Task: estimate the HSE06 on r2SCAN+rVV10 geometries result for a nonpolar o-phase (Pbcn) ZrO2 (101) film with 7 layers of metal ions and vacuum on both sides (orientation given in the axes of a 5.0 × 5.6 × 5.2 Å cell, both faces clean) (remark: not checked against measurements; the Pbcn crystal isn't quite a minimum; the k-mesh can miss a band edge).
Answer: electron affinity from the bulk band edge for the surface with the higher vacuum level 1.33 eV and electron affinity measured from the bulk EC to the lower of the two surface vacuum levels 0.67 eV

Q: What does LAK on r2SCAN geometries give for an O atom (bonded to 1 In, 1 Ga and 1 Zn; 3.44 Å from the defect) at an O vacancy holding one H (charge +1; as H on metal; the missing O was bonded to 3 In; nearest metals In at 2.0 Å, In at 2.1 Å, In at 2.3 Å, Zn at 3.1 Å and In at 3.1 Å) in amorphous InGaZnO4 (remark: such values missed their lab check; a learned potential made the glass)?
A: The ¹⁷O quadrupolar coupling constant C_Q is 4.80 MHz.

Task: estimate the DFT (r2SCAN) result for the Ir/O/Ir sandwich with fcc (001) leads and an O coverage of 3.4 atoms/nm² (sequence from the lowest layer up, close-packed atomic rows parallel to each other) (remark: an idealized interface).
Answer: net charge per unit area of the O from Bader analysis -2.9 e/nm²

Q: What does hybrid DFT (HSE06) give for Gd,Nb-codoped polar orthorhombic HfO2 (Pca2₁) with 6.25% Gd and 6.25% Nb on the cation sites (fully relaxed, single Hf28Gd2Nb2O64 SQS) (remark: not checked against measurements)?
A: The a is 5.260 angstrom, the b-axis lattice constant is 5.052 angstrom and the unit-cell dimension along the c axis is 5.079 angstrom.

Task: estimate the PBEsol on HSE06 geometries result for the (O_N + V_N) complex in β-silicon nitride (charge -1, spin 1/2, on the N site with 3 Si at a mean 1.73 Å and the N site with 3 Si at a mean 1.74 Å, about Cs symmetry, nucleus: Si with 4 N at 1.72 to 1.75 Å, 3.14 Å from the atom with the most spin, mean of 2 alike) (remark: the isotropic part lacks core polarization).
Answer: isotropic hyperfine constant a(²⁹Si) -14.8 MHz and ²⁹Si anisotropic HFCC A_aniso (A∥ = A_iso + 2A_aniso) -0.98 MHz

Q: What does DFT (PBEsol) give for perovskite-type BaTiO3 ((001) epilayer with -3% biaxial strain, sp. gr. P4mm, pseudocubic a ≤ b) (remark: the same calculation in PBEsol on the r2SCAN+rVV10 structure missed its lab check)?
A: The electronic dielectric constant along a is 6.23, the relative permittivity at optical frequencies for E ∥ b is 6.23 and the clamped-ion dielectric constant in the c direction is 5.28.

Q: What does scalar-relativistic PBE0 give for the Kr + In system (two neutral atoms in free space) (ΔE = E_pair − ΣE_atom, lowest electronic state identified) (remark: not checked against measurements)?
A: The energy relative to the separated atoms at R = 0.3 Å is 10499.5 eV, the energy relative to the separated atoms at R = 0.35 Å is 7142.1 eV, the energy relative to the separated atoms at R = 0.4 Å is 5049.4 eV, the energy relative to the separated atoms at R = 0.45 Å is 3556.3 eV, the energy relative to the separated atoms at R = 0.5 Å is 2575.0 eV and the energy relative to the separated atoms at R = 0.6 Å is 1465.2 eV.

Task: estimate the DFT (r2SCAN) result for H interstitial in amorphous In-Ga-Zn-O (In:Ga:Zn = 1:4:1) (averaged over O sites with 1 Ga + 2 Zn neighbours) (remark: a learned potential made the glass; not checked against measurements).
Answer: ΔE relative to the O-site average, q = +1 -0.35 eV